[HSE03] Ni3 Pt1 S6 (No. 155) (remark: doubtful: it includes the strain energy of another functional's geometry): total-energy difference E − E(ordered R3) = 2.766 meV/atom
[DFT-LDA] TiZrSnS6 (R-3), R-3 order with 100% unlike pairs (remark: doubtful: it includes the strain energy of another functional's geometry): total-energy difference E − E(ordered R3) = -0.019 meV/atom